DFT results

compound	symmetry	system	theory	change in total cell magnetization due to one vacancy [μB]
AuIK2	I41/amd	neutral vacancy on the I sublattice (V_I)	r²SCAN+rVV10	1